Calculated properties

Calculations on the gas-phase dissociative electron attachment e⁻ + Ru(C6H6) → Ru⁻ + C6H6 with B2GP-PLYP-D3(BJ)//ωB97X-D3(BJ) (remark: not checked against measurements; an atom's spin-orbit lowering may be too small) yield a thermochemical threshold Eth(0 K) of 1.23 eV. With r2SCAN-D4//ωB97X-D3(BJ), we obtain for the gas-phase ion-pair formation e⁻ + Ir(cod) → Ir⁻ + cod⁺ + e⁻ (cod: 1,5-cyclooctadiene) (remark: not checked against measurements) a thermochemical threshold Eth(0 K) of 10.20 eV. Calculations on the gas-phase ion-pair formation e⁻ + WF5(OEt) → WF5⁻ + OEt⁺ (rearranged) + e⁻ with r2SCAN-D4//ωB97X-D3(BJ) (remark: not checked against measurements) yield a thermochemical threshold Eth(0 K) of 8.40 eV. Calculations on dissociative electron attachment to gas-phase CH2=NH giving H⁻ + HCNH (parent molecule: methanimine) with PBE0-D3(BJ)//ωB97X-D3(BJ) (remark: not checked against measurements) yield a thermochemical threshold Eth(0 K) of 3.34 eV.